Computed values

At the HSE06 hybrid DFT level, a neutral Ba interstitial in Ba2CaTaO6 in C2/m (30-atom cell) shows a density of states within about 0.4 eV of the Fermi level of 0.415 states/eV per atom.
At the r2SCAN meta-GGA level, a two-dimensional (2D) nanosheet of NiTa2F12 in P-1, triclinic (2 layers) shows a largest spin moment on one atom of 1.776 μB.
At the r2SCAN meta-GGA level, W2Cr in Cmcm shows an energy of formation of 0.15 eV per atom.
At the r2SCAN meta-GGA level, a (10-10) slab of Pd2NiTe6 in P-31m, trigonal (6.0 Å film) shows a work function of 4.93 eV.
According to r²SCAN+SOC, a (001) slab of CaRhSn2 in Cmcm, orthorhombic (11.2 Å film) has a surface energy of 0.95 J/m².
According to WC, a Cu_Au center (6-fold site) in Ni3Au3Te8 in R-3m, rhombohedral (1 in 6) has a density of states within about 0.4 eV of the Fermi level of 0.646 states/eV per atom.
At the N12 level, the (100) surface of Y2RhAl4Ge2 in I4/mmm (6.2 Å film) (remark: doubtful: it includes the strain energy of another functional's geometry) shows a surface energy of 1.52 J/m².
According to DFT (PBEsol), a (010) slab of HgZn4SeTe4 in Cm, monoclinic (6.4 Å film) has an ionization potential of 5.26 eV.
At the r²SCAN+SOC level, a (10-10) slab of CaPt2In in P63/mmc, hexagonal (3.9 Å film) shows a calculated band gap of 0.00 eV.
At the DFT (PBEsol) level, a neutral Ti vacancy (site 3 of 4) in Ti4WAl2C3 in R3m (40-atom cell) shows a density of states within about 0.4 eV of the Fermi level of 0.469 states/eV per atom.
According to r2SCAN meta-GGA, a V_Pb^{×} center (site 1 of 2) in PtNiPb2O6 in R3, rhombohedral (40-atom cell) (remark: not the ground state) has a mean outward shift of the defect site's first shell of neighbours of 0.227 Å and a largest shift of a host atom of 0.375 Å.
At the vdW-DF3-opt2 level, Hf2NiC in Cmcm, orthorhombic shows a density of states within about 0.2 eV of the Fermi level of 0.432 states/eV per atom.